G0W0 from HSE06 run on ZrV2O6 [Cm], start: HSE06 finished: Eg (G0W0/HSE06) = 2.07 eV, minimum spin-conserving direct band gap (HSE06+G0W0) = 2.15 eV, spin splitting of the conduction band edge (HSE06+G0W0) = 0.61 eV, valence band edge spin splitting (HSE06+G0W0) = 2.55 eV